Relaxed structures from a DFT study of interstitial O near the interface of amorphous HfO2 on monolayer WSe2

They can include metastable forms and reference structures, such as a clean host or a free molecule. Learned potentials proposed many of the starting structures, and made any amorphous part.

A periodic cell (H8Hf50O105Se32W16, charge -2), relaxed in r2SCAN+rVV10:
211
Lattice="13.1978 0 0 0 11.4296 0 0 0 20.1295" pbc="T T T"
Se 8.669 0.667 1.546
Se 6.982 3.52 1.538
Se 10.331 3.517 1.545
Se 8.651 6.412 1.542
Se 2.027 0.658 1.612
Se 5.329 0.689 1.604
Se 11.962 0.67 1.579
Se 0.397 3.519 1.568
Se 3.665 3.499 1.595
Se 2.035 6.393 1.579
Se 5.304 6.39 1.556
Se 11.96 6.385 1.553
Se 0.395 9.246 1.578
Se 3.665 9.286 1.595
Se 7.018 9.271 1.561
Se 10.316 9.257 1.566
W 5.344 2.602 3.25
W 8.662 2.582 3.198
W 11.946 2.574 3.244
W 0.383 5.43 3.233
W 3.667 5.419 3.232
W 6.998 5.437 3.186
W 10.304 5.431 3.201
W 5.34 8.322 3.204
W 8.657 8.309 3.221
W 11.948 8.282 3.236
W 7.019 11.167 3.231
W 10.307 11.157 3.24
W 2.025 2.564 3.268
W 2.042 8.298 3.253
W 0.388 11.139 3.275
W 3.685 11.157 3.282
Se 5.342 6.397 4.828
Se 5.38 0.701 4.926
Se 8.661 0.696 4.895
Se 11.936 0.679 4.927
Se 0.374 3.543 4.918
Se 3.671 3.531 4.915
Se 10.283 3.545 4.881
Se 7.035 3.553 4.859
Se 2.021 6.382 4.896
Se 8.645 6.382 4.854
Se 11.928 6.377 4.902
Se 0.387 9.224 4.928
Se 3.707 9.234 4.922
Se 10.299 9.245 4.906
Se 6.998 9.252 4.885
Se 2.031 0.664 4.951
H 5.892 6.548 7.015
O 5.428 3.469 7.261
H 2.798 5.631 7.263
H 8.358 7.057 7.338
H 0.36 0.319 7.526
O 0.931 2.089 7.722
O 10.898 2.515 7.739
O 3.539 6.072 7.698
O 0.085 10.826 7.668
O 6.195 6.227 7.878
O 8.278 7.774 7.981
Hf 5.923 1.739 8.075
O 3.961 0.995 8.207
O 2.748 9.418 8.158
O 7.923 1.329 8.376
O 13.008 4.997 8.465
O 1.022 7.612 8.539
Hf 12.623 3.099 8.57
Hf 5.013 4.702 8.773
O 11.878 8.612 8.842
O 10.573 6.393 8.924
O 5.941 11.238 9.023
Hf 2.372 1.932 9.067
Hf 3.02 7.555 9.082
Hf 0.636 9.608 9.068
O 3.165 3.871 9.189
O 5.018 8.699 9.18
Hf 9.843 2.018 9.278
Hf 9.916 8.262 9.273
Hf 3.992 10.539 9.284
O 8.696 3.721 9.547
Hf 12.619 6.684 9.459
Hf 6.673 7.495 9.48
O 9.813 11.21 9.619
O 5.767 2.865 9.698
O 2.047 0.012 9.755
O 8.04 9.212 9.848
Hf 7.745 11.242 9.883
O 11.775 1.329 10.068
O 4.492 6.425 10.05
O 0.787 2.924 10.179
O 6.563 5.336 10.247
O 11.198 3.613 10.277
Hf 9.81 5.181 10.516
O 1.958 6.227 10.585
O 2.245 9.035 10.573
O 8.769 7.046 10.696
O 13.043 10.502 10.853
O 8.335 1.458 11.031
Hf 7.233 3.335 11.05
O 3.14 2.135 11.111
Hf 2.291 4.269 11.07
O 13.155 7.891 11.11
O 10.484 8.988 11.156
Hf 11.166 11.1 11.171
O 11.489 6.056 11.289
O 4.116 10.751 11.393
O 6.383 7.879 11.556
Hf 12.537 2.654 11.706
O 7.004 10.525 11.693
Hf 1.707 10.97 11.808
Hf 5.298 6.065 11.919
Hf 8.417 8.77 12.043
O 8.811 4.349 12.07
Hf 1.763 7.705 12.104
O 6.245 1.892 12.313
O 0.744 4.267 12.322
O 3.793 4.757 12.262
O 0.654 1.241 12.461
O 11.147 1.209 12.512
Hf 4.284 1.324 12.527
O 3.827 7.823 12.453
O 6.312 4.405 12.624
Hf 11.701 7.603 12.591
Hf 5.243 9.387 12.621
O 9.332 10.65 12.841
Hf 7.61 0.546 13.144
O 1.369 9.458 13.126
O 2.744 0.276 13.41
O 11.758 3.616 13.366
O 0.434 7.03 13.533
O 9.759 8.076 13.463
O 5.49 11.293 13.619
O 7.158 8.945 13.682
O 11.973 9.43 13.664
O 8.688 2.201 13.782
O 3.721 2.558 13.95
Hf 7.97 4.165 13.963
O 5.307 6.36 14.02
Hf 13.174 5.03 14.131
O 8.033 6.211 14.095
O 11.391 6.175 14.085
Hf 10.757 2.128 14.288
Hf 4.391 4.324 14.4
Hf 1.305 1.369 14.501
O 2.787 5.579 14.539
O 4.812 8.997 14.627
Hf 10.29 9.912 14.647
O 12.523 1.015 14.851
O 0.807 3.301 14.881
O 6.357 3.882 15.119
Hf 6.682 7.546 15.082
Hf 0.355 9.287 15.115
O 7.566 11.427 15.107
Hf 9.751 6.461 15.207
Hf 3.564 7.249 15.245
O 9.582 4.296 15.254
O 10.035 0.472 15.425
Hf 5.583 10.763 15.578
O 1.28 11.019 15.62
O 2.147 8.55 15.729
O 10.074 8.358 15.943
O 13.072 5.24 16.149
O 11.798 10.14 16.119
O 11.485 2.732 16.169
O 5.255 7.033 16.389
O 2.226 2.027 16.467
O 4.271 3.948 16.48
O 7.96 6.837 16.457
O 6.642 9.349 16.557
O 6.027 1.183 16.657
O 13.075 7.936 16.693
Hf 11.628 0.624 16.929
Hf 0.26 3.296 16.924
O 4.025 11.045 16.897
Hf 8.345 0.775 16.951
O 8.157 2.87 17.029
Hf 6.219 3.376 17.105
O 3.01 6.566 17.088
O 10.211 5.881 17.175
Hf 10.108 3.73 17.316
Hf 2.002 0.137 17.474
O 9.102 10.384 17.497
O 0.146 1.266 17.697
Hf 1.751 8.01 17.811
Hf 10.634 9.014 17.825
O 10.08 1.574 17.878
Hf 12.392 6.204 17.894
Hf 3.23 3.098 18.011
O 6.454 5.123 18.111
O 11.931 4.18 18.235
Hf 4.786 6.502 18.237
O 1.48 3.862 18.338
Hf 8.146 6.403 18.343
O 1.405 9.929 18.367
Hf 5.132 0.514 18.465
Hf 7.255 9.517 18.456
O 7.248 0.205 18.608
O 11.657 10.648 18.639
O 5.221 2.611 18.694
O 3.139 1.165 18.842
O 8.896 8.245 18.787
O 0.837 6.658 18.883
O 6.492 7.555 18.859
O 11.413 7.604 18.897
O 3.68 8.13 18.915
H 12.581 10.431 18.864
O 9.017 4.578 19.021
O 3.686 4.959 19.127
H 4.238 8.948 19.102
H 2.757 5.264 19.171
O 5.383 10.086 19.166
H 8.421 3.979 19.488

A periodic cell (H8Hf50O105Se32W16, charge -2), relaxed in r2SCAN+rVV10:
211
Lattice="13.1978 0 0 0 11.4296 0 0 0 20.1295" pbc="T T T"
Se 8.701 0.641 1.55
Se 7.016 3.496 1.546
Se 10.363 3.494 1.547
Se 8.686 6.382 1.537
Se 2.059 0.631 1.624
Se 11.997 0.644 1.585
Se 5.364 0.672 1.615
Se 0.431 3.497 1.582
Se 3.698 3.476 1.609
Se 2.068 6.371 1.603
Se 5.333 6.359 1.566
Se 12.004 6.353 1.579
Se 0.431 9.219 1.593
Se 7.051 9.239 1.572
Se 10.352 9.227 1.569
Se 3.692 9.256 1.612
W 8.697 2.556 3.201
W 3.7 5.395 3.248
W 7.034 5.414 3.191
W 10.336 5.404 3.208
W 5.372 8.291 3.211
W 8.694 8.279 3.224
W 11.98 8.257 3.248
W 7.053 11.142 3.235
W 10.339 11.129 3.242
W 2.056 2.537 3.278
W 11.977 2.55 3.25
W 5.38 2.578 3.261
W 0.42 5.402 3.256
W 2.074 8.273 3.273
W 0.419 11.113 3.285
W 3.721 11.132 3.29
Se 5.379 6.368 4.836
Se 5.417 0.675 4.933
Se 8.695 0.67 4.899
Se 11.964 0.654 4.932
Se 0.405 3.51 4.931
Se 3.704 3.502 4.925
Se 7.074 3.528 4.864
Se 10.316 3.517 4.889
Se 2.054 6.358 4.914
Se 8.678 6.357 4.859
Se 11.958 6.351 4.916
Se 0.416 9.202 4.943
Se 3.746 9.21 4.931
Se 7.034 9.224 4.887
Se 10.33 9.22 4.912
Se 2.066 0.637 4.961
H 5.792 6.716 7.047
H 2.796 5.582 7.234
O 5.481 3.466 7.257
H 8.467 7.067 7.32
H 0.377 0.349 7.504
O 0.114 10.847 7.614
O 0.938 2.096 7.728
O 3.536 6.042 7.651
O 10.943 2.527 7.791
O 6.124 6.344 7.877
O 8.375 7.771 7.976
O 2.906 9.373 8.039
Hf 5.964 1.746 8.095
O 4.028 0.991 8.202
O 7.965 1.353 8.429
O 13.061 5.04 8.445
O 1.028 7.689 8.453
Hf 12.671 3.148 8.599
Hf 5.012 4.734 8.729
O 11.906 8.666 8.834
Hf 2.414 1.924 9.033
O 10.652 6.414 8.987
Hf 2.993 7.553 9.024
O 6.009 11.173 8.961
Hf 0.627 9.662 9.057
O 3.208 3.807 9.164
Hf 4.056 10.48 9.239
Hf 9.992 8.282 9.301
O 5.024 8.55 9.284
Hf 9.931 2.037 9.354
Hf 12.715 6.715 9.495
Hf 6.814 7.507 9.481
O 8.758 3.767 9.579
O 2.077 11.391 9.616
O 5.799 2.909 9.704
O 9.873 11.254 9.722
O 8.1 9.223 9.855
Hf 7.795 11.25 9.891
O 11.819 1.379 10.149
O 0.871 3.004 10.18
O 6.481 5.489 10.154
O 4.068 6.099 10.186
O 11.279 3.672 10.303
O 2.303 9.041 10.445
O 1.607 6.289 10.531
Hf 9.901 5.209 10.581
O 8.772 7.043 10.709
O 13.104 10.634 10.821
Hf 7.296 3.34 11.011
Hf 2.314 4.455 10.974
O 8.345 1.472 11.064
O 3.139 1.901 11.063
O 13.106 8.096 11.082
O 10.481 9.002 11.182
O 11.558 6.12 11.342
O 4.18 10.74 11.342
Hf 11.222 11.122 11.3
O 6.346 7.859 11.559
O 6.999 10.516 11.681
Hf 1.784 11.202 11.681
Hf 12.655 2.722 11.768
Hf 5.207 6.069 11.895
Hf 1.705 7.845 12.035
O 8.876 4.327 12.104
Hf 8.423 8.769 12.073
O 6.281 1.948 12.323
O 0.866 4.295 12.359
O 3.743 4.673 12.359
O 3.771 7.835 12.431
O 0.783 1.354 12.473
Hf 4.352 1.365 12.518
O 6.365 4.482 12.48
O 11.182 1.315 12.565
Hf 11.731 7.678 12.634
Hf 5.213 9.394 12.6
O 9.292 10.633 12.864
O 1.365 9.641 12.985
Hf 7.612 0.521 13.135
O 2.877 0.258 13.349
O 11.882 3.687 13.407
O 0.458 7.044 13.404
O 9.741 8.048 13.483
O 11.873 9.635 13.524
O 5.543 11.322 13.624
O 7.087 8.904 13.701
O 8.583 2.215 13.79
Hf 7.845 4.175 13.92
O 3.658 2.543 14.011
O 5.177 6.307 14.022
O 7.973 6.183 14.095
O 11.472 6.221 14.144
Hf 10.6 2.348 14.217
Hf 0.105 5.097 14.207
Hf 4.189 4.4 14.484
Hf 1.68 1.456 14.556
O 2.577 5.651 14.58
O 4.68 9.052 14.618
O 13.044 0.565 14.821
Hf 10.211 9.925 14.766
Hf 0.402 9.982 14.823
O 0.857 3.289 14.934
O 6.202 3.872 15.044
O 9.624 4.202 15.094
Hf 9.758 6.417 15.145
Hf 6.588 7.495 15.076
O 7.658 11.331 15.099
O 10.269 0.563 15.168
Hf 3.319 7.386 15.254
Hf 5.6 10.745 15.586
O 1.919 11.092 15.644
O 1.692 8.511 15.701
O 10.131 8.236 15.943
O 11.547 2.59 16.068
O 11.945 10.021 16.051
O 13.06 5.203 16.272
O 5.084 7.106 16.348
O 7.907 6.827 16.425
O 2.292 2.087 16.577
O 4.217 4.057 16.576
O 6.615 9.302 16.562
O 6.091 1.155 16.653
Hf 11.561 0.479 16.891
Hf 8.389 0.702 16.903
O 8.155 2.816 16.885
Hf 0.256 3.22 16.944
Hf 6.218 3.375 17.041
O 9.652 10.495 16.98
O 4.154 11.019 17.006
O 10.123 5.738 17.09
O 2.845 6.655 17.066
Hf 10.106 3.627 17.244
O 12.665 7.859 17.247
Hf 2.036 0.143 17.566
O 0.144 1.126 17.632
O 10.069 1.543 17.84
Hf 1.484 7.982 17.825
Hf 10.829 8.794 17.791
O 6.481 5.125 18.008
Hf 3.225 3.122 18.125
Hf 12.3 6.024 18.156
Hf 4.712 6.467 18.175
O 11.856 3.971 18.252
Hf 8.231 6.389 18.291
O 1.416 3.75 18.448
O 1.395 9.909 18.393
Hf 5.194 0.522 18.494
Hf 7.04 9.359 18.513
O 7.392 11.418 18.496
O 8.82 8.374 18.586
O 11.705 10.504 18.629
O 5.28 2.62 18.671
O 3.223 1.159 18.906
O 8.997 4.492 18.944
O 6.432 7.445 18.888
O 3.595 8.045 18.927
H 12.643 10.402 18.877
O 0.798 6.55 19.029
O 10.98 7.203 19.057
O 3.593 5.011 19.152
H 2.668 5.331 19.226
H 4.066 8.867 19.192
O 5.339 10.121 19.308
H 8.387 3.921 19.429

A periodic cell (H8Hf50O105Se32W16, charge -2), relaxed in r2SCAN+rVV10:
211
Lattice="13.1978 0 0 0 11.4296 0 0 0 20.1295" pbc="T T T"
Se 8.68 0.633 1.547
Se 6.997 3.485 1.539
Se 10.345 3.484 1.545
Se 8.665 6.375 1.533
Se 2.044 0.624 1.619
Se 11.978 0.637 1.585
Se 5.338 0.662 1.608
Se 0.412 3.487 1.588
Se 3.677 3.467 1.61
Se 5.304 6.349 1.567
Se 11.99 6.337 1.581
Se 2.043 6.357 1.608
Se 0.414 9.207 1.59
Se 3.67 9.246 1.617
Se 7.017 9.238 1.566
Se 10.333 9.222 1.566
W 8.677 2.547 3.197
W 7.011 5.404 3.184
W 10.317 5.394 3.206
W 11.959 8.244 3.242
W 5.349 8.281 3.213
W 8.669 8.274 3.213
W 7.028 11.137 3.232
W 10.318 11.121 3.24
W 2.039 2.527 3.28
W 11.957 2.539 3.253
W 5.361 2.567 3.257
W 0.4 5.39 3.265
W 3.678 5.385 3.253
W 2.052 8.259 3.275
W 0.403 11.103 3.281
W 3.702 11.124 3.29
Se 5.362 6.358 4.837
Se 8.655 6.351 4.849
Se 11.947 0.64 4.931
Se 5.396 0.667 4.933
Se 8.673 0.662 4.896
Se 0.387 3.494 4.939
Se 3.691 3.489 4.929
Se 7.055 3.522 4.857
Se 10.295 3.507 4.891
Se 2.036 6.347 4.925
Se 11.934 6.343 4.918
Se 0.392 9.191 4.935
Se 3.724 9.2 4.934
Se 7.014 9.217 4.883
Se 10.306 9.209 4.904
Se 2.047 0.626 4.959
H 5.923 6.662 7.028
O 5.534 3.411 7.247
H 2.882 5.538 7.284
H 8.612 7.051 7.321
H 0.495 0.409 7.461
O 0.346 10.873 7.479
O 3.642 6.046 7.601
O 1.001 2.063 7.768
O 11.029 2.422 7.826
O 6.241 6.29 7.863
O 8.494 7.767 7.959
Hf 6.022 1.713 8.126
O 2.912 9.41 8.085
O 4.071 0.961 8.276
O 13.072 5.029 8.374
O 1.114 7.634 8.376
O 8.019 1.353 8.464
Hf 12.732 3.145 8.605
Hf 5.067 4.705 8.704
O 12.017 8.617 8.78
Hf 0.767 9.644 8.908
O 6.087 11.133 8.947
O 3.218 3.82 9.038
O 10.73 6.426 9.024
Hf 3.062 7.514 9.017
Hf 2.459 1.907 9.097
Hf 10.098 8.308 9.31
O 5.077 8.491 9.258
Hf 4.119 10.471 9.29
Hf 10.011 2.002 9.412
Hf 12.812 6.698 9.467
Hf 6.917 7.491 9.455
O 8.807 3.731 9.611
O 5.861 2.913 9.708
O 8.181 9.213 9.829
O 9.939 11.245 9.758
O 2.214 0.014 9.899
Hf 7.885 11.228 9.897
O 0.891 3.009 10.204
O 6.54 5.499 10.169
O 4.106 6.012 10.176
O 11.882 1.38 10.3
O 11.306 3.652 10.263
O 1.66 6.219 10.432
O 2.347 8.943 10.44
O 13.075 10.568 10.482
Hf 9.934 5.209 10.572
O 8.835 7.045 10.66
Hf 7.354 3.301 11.039
Hf 2.414 4.368 10.973
O 8.431 1.459 11.107
O 3.298 2.294 11.079
O 13.154 8.007 11.141
O 10.577 8.996 11.239
O 4.502 10.752 11.304
O 11.621 5.97 11.372
Hf 11.363 11.138 11.415
O 6.461 7.851 11.546
O 7.192 10.493 11.722
Hf 12.642 2.821 11.817
Hf 5.261 6.086 11.862
Hf 1.365 11.062 11.879
Hf 1.798 7.683 11.986
O 8.87 4.38 12.126
Hf 8.523 8.718 12.087
Hf 4.398 1.255 12.33
O 6.318 1.866 12.273
O 3.911 7.787 12.344
O 0.917 4.35 12.371
O 3.738 4.787 12.416
O 6.323 4.42 12.508
O 0.85 1.562 12.598
Hf 11.742 7.545 12.642
Hf 5.319 9.35 12.583
O 11.148 1.444 12.66
O 12.819 10.825 12.936
O 9.451 10.596 13.04
Hf 7.673 0.507 13.15
O 1.683 9.408 13.059
O 2.884 0.256 13.186
O 9.698 7.728 13.347
O 0.524 7.012 13.439
O 11.867 3.765 13.451
O 5.613 11.293 13.615
O 7.14 8.88 13.724
O 8.528 2.265 13.8
Hf 7.813 4.224 13.935
O 3.791 2.515 13.959
O 5.213 6.325 14.043
O 11.767 8.952 14.119
Hf 0.127 5.114 14.216
O 7.919 6.189 14.189
O 11.514 6.164 14.24
Hf 10.527 2.461 14.258
Hf 1.952 1.679 14.4
Hf 4.272 4.437 14.436
O 2.626 5.644 14.628
O 4.715 9.028 14.609
Hf 0.341 9.73 14.641
O 0.772 3.233 14.905
Hf 10.244 10.099 14.954
O 6.207 3.906 15.098
O 9.587 4.257 15.134
Hf 9.771 6.485 15.141
Hf 6.588 7.513 15.12
O 7.677 11.315 15.142
Hf 3.331 7.391 15.259
O 10.094 0.777 15.393
O 1.352 11.413 15.368
Hf 5.611 10.738 15.54
O 1.736 8.593 15.726
O 12.041 10.635 15.826
O 10.008 8.356 16.002
O 11.531 2.623 16.126
O 13.151 5.241 16.298
O 5.057 7.106 16.379
O 2.316 2.151 16.506
O 7.891 6.802 16.505
O 6.046 1.171 16.623
O 4.197 4.075 16.574
O 6.595 9.307 16.59
O 4.002 11.079 16.795
Hf 8.32 0.806 16.909
O 8.101 2.882 16.889
Hf 0.234 3.262 16.937
Hf 6.161 3.424 17.082
O 10.239 5.81 17.076
O 2.795 6.695 17.073
O 9.691 10.587 17.131
Hf 11.41 0.597 17.188
O 12.569 7.995 17.208
Hf 10.076 3.729 17.26
Hf 1.927 0.189 17.36
O 0.1 1.206 17.638
Hf 1.447 8.052 17.813
Hf 10.723 8.775 17.907
O 9.939 1.698 18.025
Hf 3.186 3.14 18.111
O 6.366 5.15 18.102
Hf 12.259 6.072 18.106
Hf 4.608 6.515 18.206
O 11.847 4.034 18.259
O 1.332 10.002 18.301
Hf 5.055 0.527 18.387
Hf 8.065 6.433 18.376
O 7.309 0.02 18.487
O 1.384 3.743 18.465
Hf 6.972 9.423 18.543
O 5.205 2.59 18.677
O 8.735 8.392 18.668
O 11.755 10.455 18.653
O 3.101 1.133 18.781
H 12.718 10.323 18.796
O 8.95 4.576 18.924
O 6.328 7.499 18.925
O 3.478 8.109 18.929
O 0.742 6.63 18.994
O 10.977 7.231 19.127
O 3.53 5.027 19.16
H 2.597 5.321 19.237
H 3.958 8.936 19.17
O 5.2 10.146 19.203
H 8.413 3.957 19.436

A periodic cell (H8Hf50O105Se32W16), relaxed in r2SCAN+rVV10:
211
Lattice="13.1978 0 0 0 11.4296 0 0 0 20.1295" pbc="T T T"
Se 8.658 0.66 1.55
Se 6.97 3.513 1.534
Se 10.321 3.511 1.547
Se 8.643 6.404 1.528
Se 2.012 0.651 1.632
Se 5.312 0.683 1.609
Se 11.953 0.665 1.597
Se 0.384 3.514 1.588
Se 3.644 3.485 1.613
Se 2.016 6.388 1.604
Se 5.281 6.38 1.562
Se 11.956 6.378 1.57
Se 0.384 9.24 1.601
Se 3.64 9.28 1.621
Se 7.002 9.265 1.568
Se 10.31 9.25 1.572
W 8.649 2.576 3.195
W 3.653 5.411 3.244
W 6.986 5.432 3.178
W 10.291 5.426 3.201
W 5.324 8.311 3.211
W 8.647 8.3 3.217
W 10.292 11.149 3.246
W 7.006 11.165 3.233
W 2.007 2.555 3.287
W 5.334 2.594 3.253
W 11.93 2.57 3.256
W 0.366 5.422 3.255
W 2.025 8.291 3.278
W 11.933 8.275 3.251
W 0.375 11.132 3.294
W 3.674 11.153 3.298
Se 5.336 6.385 4.831
Se 8.629 6.376 4.848
Se 5.373 0.699 4.935
Se 8.646 0.693 4.897
Se 11.916 0.673 4.938
Se 0.354 3.534 4.938
Se 3.662 3.521 4.923
Se 10.262 3.542 4.883
Se 7.028 3.551 4.852
Se 2.008 6.371 4.914
Se 11.906 6.369 4.916
Se 0.368 9.218 4.948
Se 3.699 9.227 4.938
Se 6.989 9.244 4.882
Se 10.278 9.237 4.913
Se 2.021 0.656 4.969
H 5.805 6.702 7.049
O 5.445 3.453 7.237
H 2.795 5.712 7.224
H 8.486 7.061 7.314
H 0.394 0.392 7.514
O 0.951 2.082 7.73
O 10.946 2.568 7.72
O 3.532 6.129 7.692
O 0.162 10.889 7.679
O 6.127 6.335 7.887
O 8.392 7.754 7.984
Hf 5.937 1.741 8.063
O 2.792 9.406 8.231
O 4.004 0.979 8.275
O 7.949 1.37 8.399
O 13.072 5.069 8.431
Hf 12.681 3.18 8.519
O 1.04 7.694 8.528
Hf 4.997 4.721 8.708
O 11.953 8.674 8.895
O 6.019 11.152 8.917
O 10.671 6.447 8.998
Hf 2.374 1.904 9.089
O 3.16 3.816 9.066
Hf 2.984 7.52 9.135
Hf 0.665 9.679 9.081
Hf 9.882 2.056 9.235
Hf 10.016 8.319 9.288
O 4.984 8.524 9.345
Hf 4.066 10.506 9.297
Hf 12.732 6.711 9.532
Hf 6.829 7.502 9.476
O 8.741 3.769 9.557
O 9.851 11.226 9.624
O 5.808 2.918 9.678
O 8.101 9.224 9.837
Hf 7.789 11.244 9.857
O 2.111 11.428 9.858
O 11.748 1.395 10.101
O 0.817 2.992 10.171
O 11.261 3.711 10.219
O 6.5 5.503 10.178
O 4.072 6.003 10.217
Hf 9.858 5.247 10.544
O 1.654 6.256 10.531
O 8.784 7.067 10.701
O 2.212 9.058 10.675
O 13.002 10.58 10.889
O 8.381 1.464 11.04
Hf 7.295 3.316 11.006
Hf 2.394 4.365 10.969
O 3.214 2.24 11.094
O 13.127 7.987 11.212
O 10.491 9.016 11.197
Hf 11.134 11.196 11.238
O 4.341 10.765 11.336
O 11.522 6.059 11.377
O 6.402 7.852 11.582
Hf 12.506 2.851 11.655
O 7.079 10.509 11.685
Hf 5.235 6.069 11.896
Hf 1.609 10.851 11.883
O 8.842 4.353 12.082
Hf 1.738 7.658 12.144
Hf 8.46 8.778 12.059
O 6.276 1.885 12.268
O 0.849 4.31 12.319
Hf 4.353 1.291 12.386
O 0.832 1.456 12.351
O 3.738 4.716 12.406
O 3.846 7.785 12.416
O 11.186 1.406 12.531
O 6.317 4.421 12.512
Hf 5.284 9.369 12.599
Hf 11.708 7.631 12.662
O 9.392 10.683 12.863
Hf 7.632 0.519 13.131
O 1.431 9.36 13.243
O 2.905 0.172 13.281
O 0.334 0.481 13.344
O 11.789 3.75 13.344
O 9.744 8.052 13.495
O 0.454 7.021 13.595
O 5.581 11.296 13.627
O 7.164 8.952 13.71
O 11.963 9.429 13.746
O 8.574 2.247 13.769
Hf 7.846 4.216 13.915
O 3.681 2.442 13.985
Hf 0.064 5.021 14.137
O 7.981 6.216 14.087
O 5.235 6.292 14.076
Hf 10.553 2.398 14.204
O 11.454 6.186 14.167
Hf 4.274 4.318 14.42
Hf 1.858 1.445 14.533
O 2.677 5.564 14.621
O 4.806 8.979 14.626
O 0.705 3.07 14.824
Hf 10.272 9.982 14.762
O 10.444 0.594 15.126
O 6.242 3.843 15.062
O 9.604 4.243 15.126
Hf 6.641 7.533 15.076
Hf 0.37 9.315 15.143
O 7.7 11.4 15.114
Hf 9.756 6.472 15.153
Hf 3.52 7.244 15.298
Hf 5.619 10.732 15.566
O 1.313 11.12 15.566
O 2.119 8.546 15.847
O 10.19 8.304 15.949
O 11.504 2.599 16.086
O 11.958 10.211 16.12
O 13.177 5.148 16.162
O 7.954 6.848 16.434
O 5.221 7.106 16.438
O 2.3 2.023 16.501
O 4.228 3.955 16.531
O 6.681 9.36 16.602
O 6.067 1.118 16.672
O 12.978 7.936 16.806
O 4.026 11.051 16.846
O 8.129 2.844 16.872
Hf 0.246 3.197 16.905
Hf 8.274 0.757 16.979
O 9.61 10.613 17.017
Hf 11.412 0.568 17.059
Hf 6.197 3.373 17.066
O 10.194 5.812 17.095
O 2.988 6.521 17.121
Hf 10.095 3.704 17.244
Hf 1.941 0.099 17.488
O 0.08 1.157 17.599
Hf 10.79 8.924 17.79
O 9.964 1.645 17.942
Hf 12.389 6.111 17.892
Hf 1.724 7.954 17.881
O 6.483 5.116 18.036
Hf 3.224 3.09 18.094
O 11.904 4.08 18.16
Hf 4.771 6.432 18.249
Hf 8.203 6.418 18.309
Hf 5.084 0.485 18.449
O 1.427 3.736 18.378
O 1.423 9.89 18.39
O 7.325 0.027 18.58
O 8.88 8.39 18.584
Hf 7.063 9.398 18.561
O 5.242 2.567 18.668
O 11.62 10.599 18.733
O 3.136 1.115 18.835
O 9.02 4.553 18.926
O 0.804 6.565 18.906
O 11.292 7.42 18.904
O 6.491 7.463 18.927
O 3.64 8.03 18.974
H 12.527 10.505 19.066
O 3.649 4.929 19.165
H 4.13 8.872 19.188
O 5.257 10.066 19.186
H 2.73 5.254 19.257
H 8.473 3.974 19.474
